Computed values

We ran r2SCAN on YBiMg2O6 (R3) (remark: signs depend on the cell's orientation) and found that its Pockels coefficient (r13) is -4.64 pm/V, its Pockels coefficient (r22) is -2.61 pm/V, its Pockels coefficient (r33) is 2.35 pm/V, its Pockels coefficient (r51) is -1.16 pm/V, its Pockels coefficient (r11) is -0.78 pm/V and its Pockels coefficient (r41) is 0.52 pm/V.

When CaFe2O4-type BaDy2O4 (T = 600 K) is calculated with r2SCAN, the median speed (heat carriers along the worst direction) is 2.0 km/s and the median lifetime (heat carriers along the worst direction) is 11 ps.